crystal, space group, method, remark, energy of mixing from MnCo and MnNi in the Pmma structure [meV/atom]
Mn₄CoNi₃, Fmm2, BLYP, not the ground state; doubtful: it includes the strain energy of another functional's geometry, 10.17